Computed values

[PBEsol on HSE06 geometries] germanium, point defect Mn_Ge, at the measured lattice, charge -1, spin 2, about Cs symmetry, nucleus: Ge with 3 Ge at 2.42 to 2.46 Å and 1 Mn at 2.46 Å, 2.46 Å from the atom with the most spin, mean of 2 alike (remark: the isotropic part lacks core polarization): isotropic component of the germanium-73 hyperfine tensor = 4.04 MHz, anisotropic ⁷³Ge hyperfine coupling constant b (A∥ = a + 2b) = 0.32 MHz